r²SCAN gives an O atom (bonded to 1 In, 1 Ga and 2 Zn; 2.98 Å from the defect) at an O vacancy holding one H (charge -1; as H on metal; the missing O was bonded to 1 In, 2 Ga and 1 Zn; nearest metals Zn at 1.8 Å, Ga at 2.2 Å, Ga at 2.4 Å, In at 2.5 Å and Ga at 2.9 Å) in amorphous InGaZnO4 (remark: not checked against measurements; a learned potential made the glass; it may ionize in a larger cell; metals trap two of the electrons, and in HSE06 such forms are almost never as stable as charge +1; includes a lasting rearrangement of the glass; without the cell's charged background, about 0.2 eV higher per unit of positive charge; with the core hole its sign may differ) an initial-state O 1s binding energy relative to the average for oxygen in the defect-free film of 0.61 eV and an O 1s binding energy shift without final-state effects, relative to the same atom in the absence of the defect of 0.03 eV.